Zn2InFeO5 (P63/mmc): theory against experiment

Lattice constant c: calculated: PBE+U 22.85 Å | lab: 22.57 Å ((1,2)-type)
Lattice constant a: calculated: PBE+U 3.365 Å | lab: 3.309 Å ((1,2)-type)